DFT results

Crystal  Space group  Theory  Result
triclinic InPS$_4$  #2  r2SCAN+rVV10  K$_0$ 20 GPa
La5Mn2B6  R-3m  DFT (r2SCAN)  avg. Bader charge (La) 0.72 e; avg. Bader charge (Mn) -0.02 e; avg. Bader charge (B) -0.59 e
monoclinic KSe$_4$Sn$_2$  #8  r2SCAN+rVV10  ⟨V$_{Bader}$⟩(K) 23.1 Å^3; ⟨V$_{Bader}$⟩(Sn) 23.3 Å^3; ⟨V$_{Bader}$⟩(Se) 38.9 Å^3
rhombohedral Br$_8$CsPuZn$_2$  #148  r2SCAN+rVV10  Pu atomic magnetic moment μ(Pu) 4.81 Bohr magnetons